DFT results

tin-doped HfO2, monoclinic P21/c polymorph, 18.8% cation-site doping, stress-free, one quasi-random Hf26Sn6O64 cell
functional: r2SCAN+rVV10
mean net Bader charge of Sn: 2.60 e
mean net Bader charge of Hf: 2.73 e
mean net Bader charge of O: -1.35 e